r2SCAN + T-matrix and Boltzmann transport gives a Ca-on-Si substitution (CaSi) in 3C-SiC in F-43m, no. 216 (charge state +1, 3 unpaired electrons, free-carrier scattering neglected, defect concentration 1 × 10²⁰ cm⁻³) (remark: this method missed its lab check on dopants that give free carriers; the defect's scattering is probably a little low; leaves out scattering by the defect's spin or reorientation) an average inverse relaxation time for phonon-defect scattering at 2 THz of 41 ns⁻¹, an average inverse relaxation time for phonon-defect scattering at 3 THz of 32 ns⁻¹, an average inverse relaxation time for phonon-defect scattering at 4 THz of 110 ns⁻¹, an average inverse relaxation time for phonon-defect scattering at 6 THz of 55 ns⁻¹, an average inverse relaxation time for phonon-defect scattering at 8 THz of 89 ns⁻¹ and an average inverse relaxation time for phonon-defect scattering at 12 THz of 140 ns⁻¹.